* hydroxylated In₂O₃ (bixbyite) (111), 3.4 bridging OH/nm^2, reaction O-H* + O-InCl2* → (O)2InCl* + HCl (later ligand exchange; following O-H* + InCl3 → O-InCl2* + HCl; the grafted In is bonded to one O and one OH of the surface), in-plane supercell area 1.78 nm²: transition-state theory on rev-vdW-DF2//r²SCAN+rVV10 (remark: r2SCAN+rVV10 missed its lab check on barriers; the products lie above the transition state) log10 of the rate constant of crossing the barrier in s⁻¹ (100 °C) -14.3, log10 of the rate constant of crossing the barrier in s⁻¹ (200 °C) -8.4, log10 of the rate constant of crossing the barrier in s⁻¹ (300 °C) -4.6, log10 of the rate constant of crossing the barrier in s⁻¹ (400 °C) -1.9
* amorphous SiO2 with 4.1 OH per nm², reaction O-H* + O-Cu(dmap)* → (O)2Cu* + Hdmap (later ligand exchange; following O-H* + Cu(dmap)2 → O-Cu(dmap)* + Hdmap; the grafted Cu is bonded to one O of the surface; dmap = 1-dimethylamino-2-propoxo), 1.45 nm² cell: transition-state theory on r²SCAN+rVV10 (remark: this method missed its lab check on barriers; may be largely strain; one patch of a glass that a learned potential made; the products lie above the transition state) log10 of the rate constant of crossing the barrier in s⁻¹ (from the start of the path, 100 °C) 11.5, log10 of the rate constant of crossing the barrier in s⁻¹ (from the start of the path, 200 °C) 11.8, log10 of the rate constant of crossing the barrier in s⁻¹ (from the start of the path, 300 °C) 12.0, log10 of the rate constant of crossing the barrier in s⁻¹ (from the start of the path, 400 °C) 12.1
* otherwise clean Ge(001)-(2×1) with the first atom dimerised to one Ga atom, reaction H* + H* → H2(g) (recombinative desorption) at neighbouring atoms of two dimers in one row (Ge-H and Ge-H), in-plane supercell area 2.56 nm²: transition-state theory on rev-vdW-DF2//r²SCAN+rVV10 (remark: r2SCAN+rVV10 missed its lab check on barriers) log10 of the rate constant of crossing the barrier in s⁻¹ (300 °C) 2.6, log10 of the rate constant of crossing the barrier in s⁻¹ (400 °C) 4.2, log10 of the rate constant of crossing the barrier in s⁻¹ (500 °C) 5.4
* otherwise adsorbate-free Ge(001)-(2×1), reaction H* + H* → H2(g) (recombinative desorption) at facing atoms of two dimer rows (Ge-H and Ge-H), in-plane supercell area 2.56 nm²: transition-state theory on HSE06-D3(BJ)//r²SCAN+rVV10 (remark: r2SCAN+rVV10 missed its lab check on barriers) log10 of the rate constant of crossing the barrier in s⁻¹ (300 °C) -2.2, log10 of the rate constant of crossing the barrier in s⁻¹ (400 °C) 0.1, log10 of the rate constant of crossing the barrier in s⁻¹ (500 °C) 1.9
* amorphous Al₂O₃ surface with an OH density of 7.2 nm⁻², reaction O-H* + AlMe3 → O-AlMe2* + CH4 (first ligand exchange), in-plane supercell area 1.11 nm²: transition-state theory on rev-vdW-DF2//r²SCAN+rVV10 (remark: r2SCAN+rVV10 missed its lab check on barriers; one patch of a glass that a learned potential made) log10 of the rate constant of crossing the barrier in s⁻¹ (from the adsorbed state, 100 °C) 9.8, log10 of the rate constant of crossing the barrier in s⁻¹ (from the adsorbed state, 200 °C) 10.4, log10 of the rate constant of crossing the barrier in s⁻¹ (from the adsorbed state, 300 °C) 10.8, log10 of the rate constant of crossing the barrier in s⁻¹ (from the adsorbed state, 400 °C) 11.1
* H-terminated Si(100)-(2×1) with one H per dimer atom, reaction Si-H* + AlCl3 → Si-Cl* + AlHCl2 (ligand's swap with surface hydrogen), A_cell = 1.18 nm²: transition-state theory on HSE06-D3(BJ)//r²SCAN+rVV10 with a ωB97M-V cluster correction (remark: not checked against measurements; the products lie above the transition state) log10 of the rate constant of crossing the barrier in s⁻¹ (from the adsorbed state, 300 °C) 4.5, log10 of the rate constant of crossing the barrier in s⁻¹ (from the adsorbed state, 400 °C) 5.6
* clean GaAs(110) surface, reaction Al(CH3)3(g) → Al(CH3)2* + CH3* (dissociative adsorption; Al(CH3)2 goes to the Ga atom and CH3 to the As atom) at two top atoms that face each other across a trough (bare Ga and bare As), in-plane supercell area 1.35 nm²: transition-state theory on r²SCAN+rVV10 (remark: this method missed its lab check on barriers) log10 of the rate constant of crossing the barrier in s⁻¹ (from the adsorbed state, 400 °C) -3.6, log10 of the rate constant of crossing the barrier in s⁻¹ (from the adsorbed state, 550 °C) -0.5, log10 of the rate constant of crossing the barrier in s⁻¹ (from the adsorbed state, 700 °C) 1.7
* hydroxylated TiO₂ (anatase) (001), 4.7 terminal OH/nm^2, reaction O-Ti(OtBu)3* + H2O → O-Ti(OH)(OtBu)2* + tBuOH (co-reactant's ligand exchange; following O-H* + Ti(OtBu)4 → O-Ti(OtBu)3* + tBuOH; the grafted Ti is bonded to one O and one OH of the surface), in-plane supercell area 1.28 nm²: transition-state theory on r²SCAN+rVV10 (remark: this method missed its lab check on barriers; the products lie above the transition state) log10 of the rate constant of crossing the barrier in s⁻¹ (from the adsorbed state, 300 °C) 9.5, log10 of the rate constant of crossing the barrier in s⁻¹ (from the adsorbed state, 400 °C) 10.0
* amorphous HfO₂ surface with an OH density of 6.7 nm⁻², reaction O-Hf(C5H5)(NMe2)2* + H2O → O-Hf(C5H5)(NMe2)(OH)* + HNMe2 (co-reactant's ligand exchange; following O-H* + HfCp(NMe2)3 → O-Hf(C5H5)(NMe2)2* + HNMe2; the grafted Hf is bonded to one O and one OH of the surface), in-plane supercell area 1.19 nm²: transition-state theory on HSE06-D3(BJ)//r²SCAN+rVV10 (remark: r2SCAN+rVV10 missed its lab check on barriers; a higher saddle may lie on the way; one patch of a glass that a learned potential made; the barrier may be largely the molecule's release from another site) log10 of the rate constant of crossing the barrier in s⁻¹ (from the adsorbed state, 300 °C) 6.1, log10 of the rate constant of crossing the barrier in s⁻¹ (from the adsorbed state, 400 °C) 7.0
* β-Si₃N₄(101̄0) with NH₂ and NH coverages of 4.5 and 4.5 nm⁻², etch step (*N)2Si(OH)2 + H2O(g) + H2O(g) → (*N)Si(OH)3 + *NH + H2O(g) (H2O breaking the Si-N back bond, with a second H2O as the proton's relay; once the site has reacted with 1 H2O), A_cell = 1.32 nm²: transition-state theory on r²SCAN+rVV10 (remark: this method missed its lab check on barriers) log10 of the rate constant of crossing the barrier in s⁻¹ (from the adsorbed state, 25 °C) -30.4, log10 of the rate constant of crossing the barrier in s⁻¹ (from the adsorbed state, 250 °C) -12.6, log10 of the rate constant of crossing the barrier in s⁻¹ (from the adsorbed state, 600 °C) -3.2
* otherwise H-passivated Si(001)-(2 × 1) surface, reaction Ge2H5* + H* → GeH2* + GeH4(g) (elimination from an adsorbed fragment; the group's GeH3 leaves with the other site's H, and its Ge atom bonds to that site) at the two atoms of one dimer (Ge-Ge2H5 and Ge-H), A_cell = 2.36 nm²: transition-state theory on HSE06-D3(BJ)//r²SCAN+rVV10 with a ωB97M-V cluster correction (remark: not checked against measurements; this method's largest rise lies between other states) log10 of the rate constant of crossing the barrier in s⁻¹ (400 °C) -3.1, log10 of the rate constant of crossing the barrier in s⁻¹ (600 °C) 1.0, log10 of the rate constant of crossing the barrier in s⁻¹ (800 °C) 3.5, log10 of the rate constant of crossing the barrier in s⁻¹ (1000 °C) 5.3
* TiN(111), with a full layer of O in the places of the next N, and H on one O in three, reaction O-H* + WF6 → O-WF5* + HF (first ligand exchange), 0.93 nm² cell: transition-state theory on rev-vdW-DF2//r²SCAN+rVV10 (remark: r2SCAN+rVV10 missed its lab check on barriers) log10 of the rate constant of crossing the barrier in s⁻¹ (from the adsorbed state, 300 °C) 5.0, log10 of the rate constant of crossing the barrier in s⁻¹ (from the adsorbed state, 400 °C) 6.0
* amorphous Si₂N₂O surface bearing 1.7 NH₂ groups, 3.4 OH groups and 3.4 NH groups per square nanometer, etch step (*O)SiF3 + HF(g) + HF(g) → *OH + HF(g) + SiF4(g) (HF breaking the last Si-O back bond, with a second HF as the proton's relay; once the site has reacted with 2 HF; the site also has a dative bond to *NH2), the Si atom with initial neighbours F 1.64 Å, F 1.64 Å, F 1.67 Å, N 1.75 Å, O 1.77 Å, cleaving its 1.77 Å bond, 1.18 nm² slab cell: transition-state theory on r²SCAN+rVV10 (remark: this method missed its lab check on barriers; a higher saddle may lie on the way; a proton is already shared or passed in the adsorbed state; its edge-sharing tetrahedra may be unusually reactive; one patch of a glass that a learned potential made; one site of one small amorphous model; other bonds change too; the reference surface relaxed to a lower form; the relay never takes the proton; the surface is metastable, as it has a lower form) log10 of the rate constant of crossing the barrier in s⁻¹ (from the adsorbed state, 25 °C) -16.3, log10 of the rate constant of crossing the barrier in s⁻¹ (from the adsorbed state, 250 °C) -3.6, log10 of the rate constant of crossing the barrier in s⁻¹ (from the adsorbed state, 600 °C) 3.2
* otherwise uncovered (101̄0) GaN at a lateral lattice strain of +1.5%, reaction CH3* + H* → CH4(g) (recombinative desorption) at two bonded surface atoms (Ga-CH3 and N-H), in-plane supercell area 1.35 nm²: transition-state theory on HSE06-D3(BJ)//r²SCAN+rVV10 (remark: r2SCAN+rVV10 missed its lab check on barriers) log10 of the rate constant of crossing the barrier in s⁻¹ (700 °C) 1.3, log10 of the rate constant of crossing the barrier in s⁻¹ (900 °C) 3.4, log10 of the rate constant of crossing the barrier in s⁻¹ (1100 °C) 4.8
* clean InAs(110), reaction Te(C2H5)2(g) → TeC2H5* + C2H5* (dissociative adsorption; TeC2H5 goes to the In atom and C2H5 to the As atom) at two bonded surface atoms (bare In and bare As), 1.57 nm² cell: transition-state theory on r²SCAN+rVV10 (remark: this method missed its lab check on barriers) log10 of the rate constant of crossing the barrier in s⁻¹ (from the adsorbed state, 400 °C) 0.2, log10 of the rate constant of crossing the barrier in s⁻¹ (from the adsorbed state, 550 °C) 2.7, log10 of the rate constant of crossing the barrier in s⁻¹ (from the adsorbed state, 700 °C) 4.4
* H-precovered InN(0001̄), reaction AlCH3(g) + H* → AlH(CH3)* (insertion in a surface bond) at a surface N atom, three out of four top-layer atoms carry H, 1.30 nm² simulation cell: transition-state theory on RPBE//r²SCAN+rVV10 (remark: not checked against measurements) log10 of the rate constant of crossing the barrier in s⁻¹ (from the adsorbed state, 400 °C) -0.9, log10 of the rate constant of crossing the barrier in s⁻¹ (from the adsorbed state, 550 °C) 1.5, log10 of the rate constant of crossing the barrier in s⁻¹ (from the adsorbed state, 700 °C) 3.2